Calculated properties

1. gaseous Ru(allyl)Cl(CO)3, name: (allyl)tricarbonylchlororuthenium: ωB97M-V without VV10//ωB97X-D3(BJ) μ 4.29 D
2. OH⁻ formation via the gas-phase ion-pair process Lu(OH) + e → OH⁻ + Lu⁺ + e: r2SCAN-D4//ωB97X-D3(BJ) (remark: not checked against measurements) thermochemical threshold at 0 K 10.08 eV